Simulation summary

Zr2In (space group #194); r²SCAN; ΔH_f: -0.35 eV/atom
Hg4ZnSe2Te3 (space group #160); PET-MAD-S 1.6 (machine-learned potential); ΔH_f: -0.29 eV/atom
Ag2CdSiS4 (space group #121); HSE06; ΔH_f: -0.57 eV/atom
Ta8BP3 (space group P422); GGA-PBEsol; ΔH_f: -0.67 eV/atom